Calculated properties

* AgBi2RuO8 in Cmmm: DFT (r2SCAN) principal EFG component Vzz at the Ru site -5.11 ×10²¹ V/m², electric field gradient asymmetry η at the ruthenium nucleus 0.67, absolute value of eQV_zz/h at the ruthenium nucleus 56.9 MHz, highest-frequency Ru NQR line 15.9 MHz